{"formula": "intermetallic W8Cr", "sg": "I4/mmm", "case": "(100) surface, 9.4 Å film", "xc": "DFT-PBEsol", "work function [eV]": 4.36}
{"formula": "intermetallic CoPt4Cu3", "sg": "P1", "xc": "DFT-PBEsol", "lattice constant a [Å]": 2.719, "lattice constant b [Å]": 4.698, "lattice constant c [Å]": 8.949, "density [g/cm³]": 16.27, "mean distance to the nearest neighbour [Å]": 2.520, "mean distance from Pt to its 12 nearest neighbours [Å]": 2.724}
{"formula": "cesium silver lead chloride (Cs2AgPbCl6)", "sg": "I4/m", "case": "neutral v_Pb center, 40-atom cell", "xc": "MS-PBEl", "remark": "doubtful: the average over energy may be far from the value at the Fermi level itself, and can even change the other way", "density of states within about 0.4 eV of the Fermi level [states/eV per atom]": 0.180}
{"formula": "Ni9AgAu2C3", "sg": "P-3m1", "xc": "DFT-r2SCAN", "remark": "doubtful", "volume [Å³ per atom]": 11.1}
{"formula": "lithium ruthenium bromide (Li2RuBr6)", "sg": "P-31m", "xc": "SCAN+rVV10", "magnetic moment [μB per atom]": 0.22}
{"formula": "PbSnS2", "sg": "P-3m1", "case": "(10-10) surface, 4.7 Å film", "xc": "DFT-HSE06", "electron affinity [eV]": 3.80}
{"formula": "lanthanum gold zinc silicide (La2AuZnSi2)", "sg": "P-6m2", "case": "Y_La center, 1 in 8", "xc": "DFT-r2SCAN", "substitution energy [eV]": 0.15}
{"formula": "copper molybdenum selenide (Cu2MoSe4)", "sg": "I-42m", "case": "vanadium substituting for Mo, 1 in 5", "xc": "DFT-HSE06", "remark": "doubtful: it includes the strain energy of another functional's geometry", "substitution energy [eV]": -0.27}
{"formula": "CuAu-ordered CuInS2", "sg": "P-4m2", "case": "Li_Cu center, 1 in 8", "xc": "optB88-vdW", "calculated gap between filled and empty levels [eV]": 0.134}
{"formula": "intermetallic FeCo6Ga5", "sg": "Cmmm", "case": "(010) surface, 12.1 Å film", "xc": "DFT-PBEsol", "density of states within about 0.2 eV of the Fermi level [states/eV per atom]": 0.534, "spin polarisation near the Fermi level [%]": -12.01, "largest spin moment on one atom [μB]": 2.661}
{"formula": "intermetallic Ti2NiAl", "sg": "I4/mmm", "case": "(100) surface, 10.3 Å film", "xc": "DFT-r2SCAN", "density of states within about 0.2 eV of the Fermi level [states/eV per atom]": 0.983}
{"formula": "Pt9Pd2Zn", "sg": "P4/mmm", "case": "neutral Zn vacancy, 48-atom cell, from the pure elements", "xc": "r2SCAN+SOC", "remark": "doubtful: it includes the strain energy of another functional's geometry", "formation energy [eV]": 2.13}
{"formula": "In5Ga3Te8", "sg": "I4/mmm", "case": "neutral In vacancy (site 1 of 2), 32-atom cell, from the pure elements", "xc": "DFT (LDA)", "remark": "doubtful: it includes the strain energy of another functional's geometry", "formation energy [eV]": 0.91}
{"formula": "intermetallic BaAu2AgGa", "sg": "I-4m2", "case": "(100) surface, 4.4 Å film", "xc": "DFT-PBEsol", "surface energy [J/m²]": 0.76}
{"formula": "NiAgAl2", "sg": "P4/mmm", "case": "(110) surface, 6.1 Å film", "xc": "MACE-MPA-0 (machine-learned potential)", "surface energy [J/m²]": 1.13}
{"formula": "Al2 C3 Hf8 N3", "sg": "P-3m1", "case": "As_N center (site 2 of 2), 1 in 9", "xc": "TM", "remark": "doubtful: it includes the strain energy of another functional's geometry", "substitution energy [eV]": 4.30}
{"formula": "hafnium tin selenide (HfSn2Se6)", "sg": "R-3", "xc": "HISS", "calculated smallest direct gap [eV]": 1.544}
{"formula": "iridium platinum palladium germanide (IrPtPd2Ge4)", "sg": "Pm", "xc": "DFT-r2SCAN", "bulk modulus [GPa]": 159}
{"formula": "hafnium titanium vanadium selenide (HfTi2VSe8)", "sg": "P2/m", "xc": "HISS", "magnetic moment [μB per atom]": 0.15}
{"formula": "SrNi4O8", "sg": "R-3m", "xc": "DFT-r2SCAN", "density of states within about 0.4 eV of the Fermi level [states/eV per atom]": 0.489, "spin polarisation near the Fermi level [%]": 43.85, "largest spin moment on one atom [μB]": 1.449}
{"formula": "intermetallic La2Ir", "case": "slab model of the (10-10) surface, about 11 Å thick", "xc": "DFT-PBEsol", "lattice constant a [Å]": 4.203, "lattice constant b [Å]": 6.537, "mean distance to the nearest neighbour [Å]": 2.765, "height between the outermost atoms [Å]": 9.116}
{"formula": "Au2 K1 P1 Se4", "sg": "I222", "xc": "DFT-HSE06", "onset of strong absorption (10 per μm) [eV]": 3.031, "reflectance at 589 nm [%]": 21.48, "refractive index at 589 nm": 2.727, "extinction coefficient at 589 nm": 0.035, "refractive index at 193 nm": 1.956, "extinction coefficient at 193 nm": 1.316}
{"formula": "Ge1 Si6 Sn5", "sg": "P1", "xc": "DFT (LDA)", "remark": "doubtful: it includes the strain energy of another functional's geometry", "energy of mixing from SiGe and SnSi in the P21 structure [meV/atom]": 4.416}
{"formula": "rhodium palladium arsenide (RhPdAs)", "case": "slab model of the (100) surface, about 8 Å thick (on the ordered crystal's own axes), with Cu for the outermost Rh", "xc": "DFT-HSE06", "density of states within about 0.2 eV of the Fermi level [states/eV per atom]": 0.373}